Simulation summary

Calculations on Be₃Zn₃S₄Te₂ in P3m1, trigonal (+1.5% biaxial strain in the (0001) plane) with r²SCANh yield a theoretical band gap of 2.41 eV.